First-principles data

Q: What does DFT (r2SCAN) give for Ru7Ta6 (space group R-3m, No. 166)?
A: The cell parameter a is 5.124 angstrom, the c-axis length is 27.04 angstrom, the ρ is 14.53 g/cm³, the mean nearest-neighbour (NN) spacing is 2.644 angstrom and the min. internuclear distance is 2.544 angstrom.

Task: estimate the DFT (PBEsol) result for NiSbO2 (space group C2221).
Answer: cell parameter a 5.152 angstrom, cell parameter along the b axis 8.438 angstrom, c-axis length 4.896 angstrom, ρ 6.630 g/cm³, mean nearest-neighbour (NN) spacing 2.009 angstrom and min. internuclear distance 1.992 angstrom

Task: estimate the DFT (r2SCAN) result for Si-site P (site 2 of 3) in ordered Ge1.5Si1.5C4 (space group R3m, No. 160) (doped with 8.33% phosphorus).
Answer: cell parameter a 3.093 angstrom, c-axis length 52.84 angstrom, average of the 4 shortest interatomic distances from the doping site 1.832 angstrom and relative variation of the volume per atom -0.245 %

Task: estimate the DFT (r2SCAN) result for Bi-site Te in hexagonal tripotassium bismuthide (space group P6_3/mmc, No. 194) (1/6 substitution).
Answer: cell parameter a 6.181 angstrom, c-axis length 11.04 angstrom, average of the 11 shortest interatomic distances from the doping site 3.889 angstrom and relative variation of the volume per atom 1.043 %

Task: estimate the DFT (PBEsol) result for Se-site Br (next to 2 Au and 1 Mn) in AuMnSe4 (space group P2/m, No. 10) (doped with 6.25% bromine).
Answer: cell parameter a 4.915 angstrom, cell parameter along the b axis 3.614 angstrom, c-axis length 7.052 angstrom, average of the 3 shortest interatomic distances from the doping site 2.573 angstrom and relative variation of the volume per atom 0.530 %

Task: estimate the DFT (PBEsol) result for VZrSi2O7 (space group C2, No. 5).
Answer: cell parameter a 6.472 angstrom, cell parameter along the b axis 8.417 angstrom and c-axis length 4.774 angstrom

Task: estimate the DFT (r2SCAN) result for ordered Cd0.75Hg0.25Se0.5Te0.5 (space group Amm2, No. 38).
Answer: cell parameter a 4.503 angstrom, cell parameter along the b axis 9.003 angstrom and c-axis length 12.66 angstrom

Task: estimate the DFT (r2SCAN) result for CuNiCo5 (space group R3m, No. 160).
Answer: cell parameter a 2.474 angstrom, c-axis length 42.98 angstrom, ρ 9.113 g/cm³, mean nearest-neighbour (NN) spacing 2.467 angstrom and min. internuclear distance 2.458 angstrom